Computed values

PET-MAD-S 1.6 (machine-learned potential) predicts that AuTa$_5$ (Cmmm) has a cell volume per atom of 17.8 Å3/atom.